## rhombohedral ordered AgBr0.5I0.5(11-20) surface (R3m), t_film = 4.5 Å
DFT-PBEsol results
computed E_g: 2.0 eV

## TaWMo2Se8, sheet
rVV10 results
computed E_g: 0.0 eV